crystal & symmetry & system & method & remark & result \\
\hline
Ge(001) surface with a 2×1 surface unit cell and Br termination & - & reaction H2(g) + Br* → H* + HBr(g) (exchange with a surface group; the two bonds swap partners) at a surface Ge atom, periodic surface cell, 2.56 nm² & r2SCAN+rVV10 & - & new H-Ge bond length in the product 1.53 Å \\
monoclinic HfO$_2$ & P2$_1$/c, no. 14 & substitutional Re on the Hf site, most favourable atomic arrangement for each defect charge & HSE06 & the supercell may bias an open shell's anisotropy; not checked against measurements & lowest eigenvalue of the elastic dipole tensor in charge state -1, with the Fermi level at the VBM (positive for lattice expansion) -4.7 eV; middle eigenvalue of the elastic dipole tensor, charge state -1, E$_F$ at the valence band maximum (positive for lattice expansion) 1.0 eV; P$_1$ in the -1 charge state for E$_F$ = E$_v$ (elastic dipole principal values ordered P$_1$ ≥ P$_2$ ≥ P$_3$, positive for dilatation of the crystal) 5.8 eV \\
HfSiO$_4$ glass & - & reaction Si-O + H2O → Si-OH + H-O of one molecule with one Si-O bond, at a representative 1.61 Å Si–O bond, with the attacked Si coordinated by 4 O, and the leaving O by 1 Si and 2 Hf at 96° and 159° to that bond & transition-state theory on r2SCAN+rVV10 & not checked against measurements; a learned potential made the glass; other bonds change too; may be several orders of magnitude too high; the search is unsure in glasses with a metal; rough, as the saddle's unstable mode wasn't resolved; the attacked bond doesn't fully break; no tunnelling or back reaction & log10 per-bond rate (s⁻¹, equilibrated with 1 bar of gas, 25 °C) -16.3 \\
amorphous InGaZnO_x (In/Ga/Zn molar ratio 2/1/3) & - & O atom (neighbours Ga at 1.85 Å (which has 3 O), Zn at 1.90 Å (3 O), Zn at 1.97 Å (4 O); 3.13 Å from the defect) at an O vacancy (charge +1; the missing O was bonded to 1 Ga and 2 Zn; nearest metals Ga at 1.7 Å, Zn at 2.0 Å, Zn at 2.1 Å, Zn at 3.0 Å and Ga at 3.5 Å) & HSE06 on r2SCAN geometries & a learned potential made the glass; this form is never the stable one in HSE06 & spin-up minus spin-down s-electron count in the atomic PAW sphere 0.005 electrons; on-site p spin magnetisation within the PAW radius 0.058 electrons \\